{"compound": "Au4Ag7", "space_group": "P-6m2", "system": "neutral Au vacancy (10-fold site), 33-atom cell", "method": "r²SCAN", "D(E) averaged from about 0.4 eV below to about 0.4 eV above EF [states/eV per atom]": 0.266}